First-principles data

crystal  case  theory  remark  angle of the motion from a ⟨110⟩ direction (for the defect's P) [degrees]
indium monophosphide (InP)  pair made of In-site Be and a P antisite on the In site, charge +1, Cs symmetry, local vibrational mode: the 13th highest of 14 found about its light atoms, in a phonon gap  r2SCAN  further local modes may be missing; the cell may be too small  9